First-principles data

compound	symmetry	case	functional	vacuum work function [eV]
In₃Se₄	-	isolated sheet	rev-vdW-DF2	5.25
Pd₂Ni₃GeSi₃	Amm2	(010) slab, thickness t = 16.1 Å	HSE06	4.84